Simulation summary

Ag at the Si position in zinc-blende Ge0.5Si0.5 in F-43m, no. 216 was studied in HSE06 hybrid DFT, where its r_min(Ag–Ge), charge state q = +1 equals 2.48 Å, its off-center distance of the Ag dopant, charge state +1 equals 0.09 Å, its r_min(Ag–Ge), charge state q = 0 equals 2.45 Å, its off-center distance of the Ag dopant, charge state 0 equals 0.02 Å, its r_min(Ag–Ge), charge state q = -1 equals 2.42 Å and its off-center distance of the Ag dopant, charge state -1 equals 0.01 Å.